DFT results

Compound; Space group; Case; Theory; Remark; Result
orthorhombic CsYBeSe3; No. 63; -; r2SCAN; -; formation enthalpy -1.66 eV/atom
BaCuN; I4/mmm; (001) surface; r²SCAN+rVV10; -; surface energy per unit area 0.74 J m-2
Cu2O, doped with 10^18 cm⁻³ Na, grown at 680 °C with anion share 0 and 10^−2 bar of hydrogen, annealed at 400 °C; -; -; HSE06 with PBEsol spin-orbit and vibrational shifts; hydrogen from H2 or its compound with the anion, whichever gives it the lower chemical potential; acceptor ionisation energy 0.145 eV
LaIrSn; P-62m; (10-10) surface; PBE; -; work function φ 2.83 eV